DFT results

A recoiling Mg atom in MgO (Fm-3m) (bonded to 6 O, 184-atom cell at 0 K, kicked about 3° off [100], 3° from pointing at a bonded neighbour, on a line that passes 0.1 Å from the O atom 2.1 Å ahead, one trajectory after a recoil of 117 eV) was studied in HSE06 on r2SCAN geometries (remark: not checked against measurements), where its stored energy of the relaxed damage equals 9.75 eV.